DFT results

With mBEEF, we obtain for V<sub>4</sub>Pd in No. 69 (at a pressure of 4 GPa) a density of states within about 0.2 eV of the Fermi energy of 1.201 states/eV per atom.

With DFT (PBEsol), we obtain for Tl<sub>4</sub>SiGeS<sub>10</sub> in No. 1 a computed direct band gap of 1.038 eV.

Calculations on ZrPdPb in No. 216 (lattice fixed to that of TiPdPb) with hybrid DFT (HSE06) yield a computed direct band gap of 1.437 eV, an isotropic shear modulus μ (Hill approximation) of 67.63 GPa, an E<sub>VRH</sub> of 179.9 GPa, a C<sub>11</sub> of 256.0 GPa, a C<sub>12</sub> of 136.9 GPa and a C<sub>44</sub> of 73.62 GPa.

Calculations on CoCu11 in C2/m (+4.5% biaxial strain in the (010) plane) with DFT (r2SCAN) yield a longest Co–neighbour distance in the first coordination sphere of 2.649 Å and an out-of-plane strain normal to (010) of -3.041 %.